Computed values

We ran HISS on an O vacancy near the interface of amorphous Y2O3 on amorphous SiO2 (4.3 Å into the amorphous Y2O3 from interface 1, at a site bonded to 3 Y) (remark: one site in one model; shallow levels aren't counted; a lower structure may be missing) and found that its stable charge state at the VBM of amorphous Y2O3 is 2 e and its stable charge state at the CBM of amorphous Y2O3 is 0.00 e.